When Zr2WSi2 (space group P4/mbm) is calculated with PET-OMAD-S (machine-learned potential), the ΔHf is -0.80 eV per atom.

When ZrNiSi2 (space group Cmcm) is calculated with LDA (remark: doubtful: it includes the strain energy of another functional's geometry), the ΔHf is -0.84 eV per atom.

When a freestanding sheet of SnGeS2Se2 (space group P21/m) (1L) is calculated with rVV10, the ΔHf is -0.16 eV per atom.

When Zr3Ti2S10 (space group C2/m) is calculated with r²SCAN+D3(BJ), the ΔHf is -1.75 eV per atom.

We ran PET-MAD-S 1.6 (machine-learned potential) on a sheet of Pt3TeS2Se3 (space group Cm) (1 layer) (remark: doubtful: it includes the strain energy of another functional's geometry) and found that its ΔHf is -0.42 eV per atom.

We ran HSE06 on Eu2O2S (space group P-3m1) (remark: doubtful: it includes the strain energy of another functional's geometry) and found that its ΔHf is -2.70 eV per atom.

When Gd4MnFe3Si4 (space group I-42m) is calculated with MACE-MPA-0 (machine-learned potential), the ΔHf is -0.61 eV per atom.

We ran rVV10 on CrRh4 (space group I4/m) (remark: doubtful: it includes the strain energy of another functional's geometry) and found that its ΔHf is 0.00 eV per atom.

When CuIrPt2Ni4Al8 (space group C2/m) is calculated with r²SCAN, the ΔHf is -0.75 eV per atom.

When beta-MgMoO4 (space group C2/m) is calculated with HSE06 (remark: doubtful: it includes the strain energy of another functional's geometry), the ΔHf is -2.36 eV per atom. In the lab, MgMoO4 (C2/m) shows a formation enthalpy of -1400.8 kJ/mol (298 K).

When CsKCdPb (space group Ama2) is calculated with vdW-DF3-opt2, the ΔHf is -0.20 eV per atom.

When VMoSn3Te10 (space group Cm) is calculated with BLYP (remark: doubtful: it includes the strain energy of another functional's geometry), the ΔHf is 0.04 eV per atom.